Simulation summary

a single Ta adatom on Cu(110) under 3% of biaxial compression was studied in r2SCAN+rVV10 (remark: the adatom is metastable, as it's lower once it enters or rearranges the surface; the adatom is partly embedded, or the surface buckles under it), where its d_min(adatom–Cu) at the lowest-energy adsorption site equals 2.46 Å, its vertical adatom height in the most favourable adsorption site, referenced to the clean surface's outermost atom equals 0.72 Å, its q_Bader at the most stable adsorption site equals 0.98 e and its adatom spin moment magnitude (Hirshfeld) at the preferred adsorption site equals 0.50 μB.